Calculated properties

Compound & Space group & Functional & Result \\
\hline
RbCoF$_{4}$ & Cmcm & r2SCAN+U & formation energy -2.52 eV per atom \\
Li$_{2}$Mn$_{2}$O$_{5}$ & P-1 & DFT (r2SCAN) & density 4.17 g/cm³; cohesive energy 4.79 eV/atom \\
Ba$_{2}$La$_{3}$Cu$_{4}$O$_{10}$ & I4mm & DFT (r2SCAN) & volume 15.0 Å³ per atom \\
Be(HF$_{2}$)F & I2$_{1}$2$_{1}$2$_{1}$ & DFT (PBE) & formation energy -2.57 eV per atom \\